Simulation summary

r2SCAN gives the Ca2Al2O5(110) surface [Pbam, no. 55] a surface energy γ of 1.1 J m-2.
HSE06 gives KNa2PO4 [I-42m, no. 121] a calculated minimum direct band gap of 6.39 eV.
r2SCAN predicts that Na2HgGeO4 [C2/c, no. 15] has a net magnetic moment μ of 0.0 μB/atom.
r2SCAN gives Bi2NiO4 [P42/mbc, no. 135] a calculated minimum direct band gap of 1.48 eV.
r²SCAN+rVV10 gives Sr3In2O5Cl2 [P42/mnm] a ρ of 5.19 g/cm^3 and a crystal binding energy relative to isolated atoms of 4.90 eV/atom.
r²SCANh predicts that In8Ga24BiP31 [P1, no. 1] has a calculated band gap with SOC of 1.97 eV, a ρ of 4.50 g/cm^3 and a decomposition energy (negative if stable) of 30 meV atom⁻¹.
r2SCAN predicts that Sc2Hf2ZrSi3 [P4/mbm, no. 127] has a calculated band gap of 0.0 eV.
r2SCAN predicts that TaWAu [P4/mmm] has an enthalpy of formation of -0.1 eV/atom.
r2SCAN gives Mn3Fe2Ge2Si [Ibam] a net magnetic moment μ of 1.6 μB/atom.
r²SCAN+D4 predicts that IrTaF9 [P-1, no. 2] has an enthalpy of formation of -2.5 eV/atom.
r2SCAN predicts that the Ga6Ge2BiAs3(310) surface [Cm, no. 8] has a surface energy γ of 0.5 J m-2.
DD-r²SCANH with spin-orbit coupling gives Os4ZnGa6Si [P2, no. 3] a DD-r2SCANH minimum direct gap minus fundamental gap of 0.00 eV.
r2SCAN gives BaLaPd4GeSi3 [P4/mmm, no. 123] a net magnetic moment μ of 0.0 μB/atom.
r2SCAN predicts that CoGa2Al [Cmmm, no. 65] has an enthalpy of formation of -0.2 eV/atom.
r²SCAN+U+rVV10 predicts that Cs2Ni5Al2O6(AsO4)2 [P-1, no. 2] has a ρ of 5.05 g/cm^3.
r2SCAN predicts that Zn3BN3 [P63/mmc, no. 194] has a high-frequency dielectric constant ε_∞ (r2SCAN) of 5.49.
r2SCAN predicts that the pyrochlore Gd2Zr2O7(111) surface has a surface energy γ of 1.1 J m-2.
r2SCAN predicts that BaFeSb2 [I4/mmm] has an enthalpy of formation of -0.6 eV/atom.
r2SCAN predicts that Mn3Ga2Al [Cmmm, no. 65] has a lowest E_f (antisite pair) of 0.02 eV.
r2SCAN gives K3Ir6Ge5Si [Imm2, no. 44] an average volume per atom of 20 Å^3/atom.
r2SCAN gives CaUO4 [Fd-3m] a ρ of 7.48 g/cm^3 and a crystal binding energy relative to isolated atoms of 6.44 eV/atom. Measurements on CaUO4 (R-3m) find a density of 7.45 g/cm³.
r²SCAN+U gives Ni(HF2)3 [P-1, no. 2] (remark: the magnetic order is undecided) a net magnetic moment μ of 0.0 μB/atom.
PBEsol predicts that Ni3Ge2 [Pmma, no. 51] has a K_0 of 180 GPa.
r2SCAN predicts that Ge3Ir2Te3 [R-3] has an enthalpy of formation of -0.4 eV/atom.
r2SCAN predicts that K3NaLa4O8 [Pmm2, no. 25] has an average volume per atom of 18 Å^3/atom.
r2SCAN gives Ca3LaO4 [Pm-3m, no. 221] a ρ of 4.53 g/cm^3, a decomposition energy (negative if stable) of 102 meV atom⁻¹, a crystal binding energy relative to isolated atoms of 5.77 eV/atom and a DOS at the Fermi level of 0.20 per eV per atom.
r²SCAN+rVV10 predicts that V2O5 [P4/n, no. 85] has an enthalpy of formation of -2.5 eV/atom. As measured, V2O5 (Pmmn) has a formation enthalpy of -1561.5 kJ/mol, or -2.312 eV/atom.
r2SCAN gives BaGeO3 [P21, no. 4] an average volume per atom of 18 Å^3/atom.
r2SCAN gives CoNi2 [Cmcm] a maximum local moment m_max of 2.03 Bohr magnetons, a μ_0M_s of 1.21 T, an unsigned degree of spin polarisation at E_F of 68 % and an energy of the lowest non-ferromagnetic order relative to the ferromagnetic state of 38 meV per magnetic atom.
HSE06 gives CuSc23Se24S24 [P1] a calculated band gap with SOC of 0.53 eV.
r2SCAN predicts that Sr2Ta2O7 [P21/c] has an enthalpy of formation of -3.3 eV/atom.
r2SCAN predicts that Gd2Si2O7 [P41212] (remark: the magnetic order is undecided) has a net magnetic moment μ of 0.0 μB/atom.